Calculated properties

ωB97M-V//ωB97X-D3(BJ) predicts that cleavage of free WF4Cl2⁺ into WF4Cl and Cl with the charge retained on the Cl fragment (remark: not checked against measurements) has an E_diss at 0 K of 4.56 eV.

r2SCAN + SOC predicts that In2Ba (Imma) (relaxed using the r2SCAN functional, a the shortest axis and c the longest) has a specific Sharvin conductance, (001) plane of 0.103 ×10¹⁵ S/m², a specific Sharvin conductance, (100) plane of 0.144 ×10¹⁵ S/m², a specific Sharvin conductance, (010) plane of 0.0927 ×10¹⁵ S/m², a specific Sharvin conductance, (110) plane of 0.137 ×10¹⁵ S/m², a specific Sharvin conductance, (101) plane of 0.140 ×10¹⁵ S/m² and a specific Sharvin conductance, (011) plane of 0.104 ×10¹⁵ S/m².

scalar-relativistic r2SCAN gives the H + Ca system (two neutral atoms in free space) (lowest electronic state found, relative to the separated-atom limit) (remark: not checked against measurements) an interaction potential at an internuclear distance of 1.2 Å of 2.341 eV, an interaction potential at an internuclear distance of 1.3 Å of 0.838 eV, an interaction potential at an internuclear distance of 1.4 Å of -0.255 eV and an interaction potential at an internuclear distance of 1.5 Å of -1.030 eV.

ωB97M-V//ωB97X-D3(BJ) gives the gas-phase dissociation Rh(EtCp)(CO)2 → Rh(CO)2 + EtCp (remark: not checked against measurements) a BDE at 0 K of 3.73 eV.

binary-encounter-Bethe (BEB) theory on Hartree-Fock orbitals with an ωB97M-V threshold predicts that gaseous N2H2 (name: diazene) has a σ_max (total electron-impact ionization) of 4.09 Å².

HSE06 on r2SCAN geometries gives an O atom (bonded to 3 In and 1 Zn; 3.37 Å from the defect) at an O vacancy holding two H (charge 0; as two H on metals; the missing O was bonded to 2 In and 1 Ga; nearest metals Ga at 1.9 Å, In at 2.0 Å, In at 2.5 Å, Zn at 3.1 Å and Ga at 3.4 Å) in amorphous InGaZnO4 quenched at 3 K/ps (remark: such values missed their lab check; a learned potential made the glass) a ¹⁷O QCC (C_Q) of 2.74 MHz.

PBEsol ΔSCF on r2SCAN geometries predicts that a pair made of As at a substitutional site and C at a substitutional site (As_Ge–C_Ge) in diamond-cubic germanium (at the measured lattice, charge -1, atom: C with 3 Ge at 1.95 to 1.96 Å, part of the defect) (remark: such values missed their lab check; one k-point can split like atoms by about 0.3 eV; less sure, as charge may have moved towards the hole) has a C 1s binding energy minus that of carbon substituting for germanium in charge state 0 of -1.60 eV.

DFT-PBEsol gives Ba7Al13 (P-3m1) (r2SCAN structure) a ρ₀λ product along a (constant mean free path approximation) of 23.6 ×10⁻¹⁶ Ω m², a ρ₀λ product along c (constant mean free path approximation) of 65.8 ×10⁻¹⁶ Ω m² and a resistivity scaling figure of merit ρλ (constant-λ approximation, from orientation-averaged σ) of 30.0 ×10⁻¹⁶ Ω m².

r2SCAN ΔSCF on r2SCAN+rVV10 geometries predicts that a surface O atom (bonded to H and Si, and to Al of the adsorbate; 0.3 Å below the adsorbate-free surface's top heavy atom) beside intact adsorbed AlCl3 on amorphous SiO2 after drying, with 1.4 free OH/nm² and exposed, strained Si centers (surface concentration Γ = 0.69 nm⁻²) (remark: its lab check passed, but had no case like this; one small patch, and a learned potential made the glass; the surface is metastable, as it has a lower form; at best metastable, as a reacted form is lower) has a binding energy Eb of the oxygen 1s level with respect to the vacuum level of the surface without adsorbates (calibrated to one measured line) of 540.44 eV, an O 1s BE shift from the substrate signal of 2.27 eV, an initial-state component of the O 1s binding energy shift with respect to the substrate line of 1.85 eV and an O 1s XPS shift due to final-state effects, measured from the substrate's own peak of 0.42 eV.

optB88-vdW//rev-vdW-DF2 predicts that the reaction Ta(HCl)N* → TaN* + HCl* on N-terminated ε-TaN(10-11) (remark: the same calculation in rev-vdW-DF2 missed its lab check; freeing the products takes more than this barrier; only an estimate, as no saddle converged; a reactant or product has no intact minimum) has an ETS − EIS, with the adsorbed reactant as initial state of 0.08 eV.

DD-PBE0 on r2SCAN geometries gives interstitially incorporated Al in amorphous Sc2O3 (midgap Fermi level) (remark: not checked against measurements; a learned potential made the glass) a minimum-energy charge state q of 3 e.

HSE06 on r2SCAN+rVV10 geometries predicts that α-PbO2-type TiO2 with 1 Zr substituted for Ti per 16 formula units (vanishing stress tensor) (remark: the same calculation in r2SCAN+rVV10 missed its lab check; these methods wrongly put other TiO2 phases below rutile; the α-PbO2-type cell's phonons weren't tested) has an energy relative to rutile of -18.2 meV per formula unit.

transition-state theory on r2SCAN+rVV10 gives the reaction O-H* + Zr(NMe2)4 → O-Zr(NMe2)3* + HNMe2 (Zr(NMe2)4 = tetrakis(dimethylamido)zirconium) on amorphous HfO2 with 6.7 OH/nm² (1.19 nm² surface unit cell, gas-phase pressure of 10 Pa) (remark: this method missed its lab check on sticking probabilities; an upper limit; no saddle was found; one patch of a glass that a learned potential made; with estimated vibrations) a log10 of the net rate per site in s⁻¹ at 150 °C, ignoring competing reactions of 4.2, a log10 of the net rate per site in s⁻¹ at 250 °C, ignoring competing reactions of 4.1, a log10 of the net rate per site in s⁻¹ at 350 °C, ignoring competing reactions of 4.1 and a log10 of the net rate per site in s⁻¹ at 450 °C, ignoring competing reactions of 4.1.

HSE06-D3(BJ)//r2SCAN+rVV10 gives the reaction SiHCl(g) + H* → SiH2Cl* (insertion in a surface bond) at a surface Si atom at a step's edge on H-covered (000-1) surface of the 4H polytype of SiC, with bilayer steps (cell cross-section 2.62 nm² parallel to the surface) (remark: not checked against measurements) an E_ads of the unreacted molecule (negative = bound) of -1.08 eV and a reaction energy ΔE, separated reactants → product of -2.31 eV.

ωB97M-V/SMD//B3LYP-D4 gives combined attack by HF(aq) and H3O⁺(aq) on the SiON model cluster Si(NHSiH3)(OSiH3)(OH)-OSiH3 with rupture of the Si–O bond (microsolvated by 3 additional H2O, c(preassociated etchant) = 1 mol/L, associative path) (remark: this method missed its lab check) a gas-phase ΔEel part of the activation Gibbs energy at 25 °C of 41.8 kJ/mol, an implicit solvation contribution to the free energy barrier at 25 °C of 11.7 kJ/mol, a ΔZPE‡ at 25 °C of -10.7 kJ/mol, a thermal contribution to the activation enthalpy (excluding zero-point energy) at 25 °C of 3.6 kJ/mol and an entropy term (-TΔS) of the free energy barrier at 25 °C of -7.0 kJ/mol.

r2SCAN-D4//ωB97X-D3(BJ) gives the gas-phase dissociative electron attachment e⁻ + HfCp(OMe)2 → Hf(OMe)2 + Cp⁻ (remark: not checked against measurements) a thermodynamic threshold energy at 0 K of 2.82 eV.

rev-vdW-DF2 gives H2 adsorbed on Ir(111) precovered with 3.1 acac per nm² (1.61 nm² cell, acac: acetylacetonate) (remark: this method missed its lab check on clean surfaces; an adsorbed state may be short-lived; only a state on top of the layer, and a chemisorbed one may have been missed; it may split as it lands; the layer has a lower arrangement that the search missed; the search may have missed a lower arrangement of the layer) an adsorbate binding energy (negative = attractive) of -0.05 eV.

r2SCAN + Boltzmann transport with a constant mean free path predicts that Pd4Sc5Si6 (Immm) (relaxed using the r2SCAN functional, a the shortest axis and c the longest) (remark: not checked against measurements) has a three-axis-averaged transverse orbital Δρ/ρ(0) at Bℓ = 100 T nm (ℓ the mean free path) of 3.9 %, a three-axis-averaged transverse orbital Δρ/ρ(0) at Bℓ = 1000 T nm (ℓ the mean free path) of 83 %, a relative resistivity change from orbital motion in a longitudinal magnetic field, averaged over three axes at Bℓ = 100 T nm of 2.0 % and a relative resistivity change from orbital motion in a longitudinal magnetic field, averaged over three axes at Bℓ = 1000 T nm of 34 %.

scalar-relativistic Hartree-Fock gives the S + Co system (two neutral atoms in free space) (head-on approach along the lowest potential curve found, at the stated c.m. energy) (remark: not checked against measurements) an apsis of the collision at 1000 eV of 0.471 Å and an apsis of the collision at 3000 eV of 0.3154 Å.

DFT-r2SCAN predicts that a pair made of a H interstitial defect and an O interstitial defect (H_i–O_i) in diamond cubic elemental silicon (Fd-3m) (charge +1, Cs symmetry, local vibrational mode: the highest of 4, an asymmetric Si-H-Si stretch) (remark: rough, as the stretch pulls hard on its neighbours) has a harmonic vibrational frequency of 1949 1/cm, an ω_harm (64-site cell, 1 k-point) of 1933 1/cm and a harmonic wavenumber with deuterium substituted for the hydrogen atom of the defect of 1389 1/cm.

r2SCAN-D4//ωB97X-D3(BJ) gives gaseous Co(MeCp)(CO) (name: carbonyl(methylcyclopentadienyl)cobalt) (remark: not checked against measurements) an adiabatic electron affinity EA_ad of 1.02 eV and an anion vertical detachment energy of 1.51 eV.

transition-state theory on r2SCAN+rVV10 predicts that (dimethylamino)trimethylsilane adsorbed on amorphous TiO2 with 4.1 OH/nm² (cell footprint 1.46 nm²) (remark: not checked against measurements; one patch of a glass that a learned potential made) has an activation energy for molecular desorption from the Arrhenius equation at 250 °C of 1.08 eV, a log10(ν_des / s⁻¹) for desorption of the intact molecule at 250 °C of 19.1, a 150 °C rate constant for desorption as the intact molecule, as log10(k/s⁻¹) of 6.2, a 250 °C rate constant for desorption as the intact molecule, as log10(k/s⁻¹) of 8.7, a 350 °C rate constant for desorption as the intact molecule, as log10(k/s⁻¹) of 10.4 and a 450 °C rate constant for desorption as the intact molecule, as log10(k/s⁻¹) of 11.5.

PW6B95-D3(BJ)//ωB97X-D3(BJ) predicts that the gas-phase oxidative-addition pathway from CuI + H2 to CuH2I (remark: the same calculation in ωB97M-V missed its lab check on activation energies) has an enthalpic barrier at 298 K from infinitely separated reactants along the triplet reaction path of 314.9 kJ/mol.

HSE06 on r2SCAN+rVV10 geometries predicts that the polar Pca2₁ phase of HfO2 with 3.12 cat.% Ce (zero stress, single Hf31CeO64 SQS cell, homogeneous polarization switching with polar and spacer layers interchanged) (remark: not checked against measurements; may be too low, as this method's own top may lie elsewhere; another path to the same state is lower) has a polarisation switching barrier of 44.3 meV per formula unit.